compound & symmetry & case & measured & method & remark & result \\
\hline
Nb$_2$TaCN$_2$ & P$\bar{3}$m1, No. 164 & - & - & TPSS & - & density of states N(E) averaged over approximately E$_F$ ± 0.2 eV 0.428 states/eV per atom \\
InFe$_4$Ti & F$\bar{4}$3m, No. 216 & ε$_{biax}$ = +2.4% in the (111) plane & - & OFR2 & doubtful & density of states N(E) averaged over approximately E$_F$ ± 0.2 eV 0.625 states/eV per atom; spin polarization ratio near the Fermi energy 10.51 %; largest on-site spin moment 1.965 μB \\
AuTa$_4$C$_2$Sb & P$\bar{6}$m2, No. 187 & lattice parameters set to Ta$_4$AuC$_2$As values & - & MS-PBEl & - & density of states N(E) averaged over approximately E$_F$ ± 0.2 eV 0.243 states/eV per atom \\
L12-ordered Pt$_3$Co & - & under uniaxial strain of -0.5% in the [001] direction & unstrained Pt3Co (Cu3Au type, Pm-3m): ordered moment 1.64 μB (for Co, atomically ordered) & DFT (r2SCAN) & - & density of states N(E) averaged over approximately E$_F$ ± 0.2 eV 0.798 states/eV per atom; ⟨v$_F$⟩ 4.232 10⁵ m/s; spin polarization ratio near the Fermi energy -17.04 %; largest on-site spin moment 2.204 μB \\